Computed values

MS2 gives the Li₃Ga₂(0001) surface (R3̄m) (4.6 Å film) (remark: doubtful: it includes the strain energy of another functional's geometry) a surface energy per unit area of 0.8 J m-2.